Crystal, System, Theory, Remark, "m_opt (pristine host, rigid-band model, equal hole density) [mₑ]", Unscreened plasmon energy of the undoped host at matched hole density in the rigid-band approximation (RBA) [eV]
"InAlP₂ (P-4m2) with C replacing 6.25% of the P atoms, i.e. 1.4×10²¹ C atoms per cm³", "periodically doped ordered alloy, neutral impurities, r2SCAN cell parameters from before doping, excluding SOC", DFT-r2SCAN, the same calculation in HSE06 missed its lab check, 0.694, 1.64